DFT results

TS of the ligand exchange IrF6(g) + SiH2Cl2(g) → IrClF5(g) + SiH2ClF(g), quartet path, step 2 of 2; ωB97X-D3(BJ); Si-F distance (bond that the reaction forms): 1.63 Å; Si-F Mayer bond order (bond that the reaction forms): 0.91
second intermediate in the aqueous cleavage of the Si-F bond of Si(OSiH3)(OH)2-F (a cluster model of fluorinated SiO2) by acid hydrolysis with H3O⁺, 3 further explicit waters, etchant at 1 mol/L, associative path; at this point: adduct; B3LYP-D4/C-PCM; Si-F distance (bond to the leaving group): 1.731 Å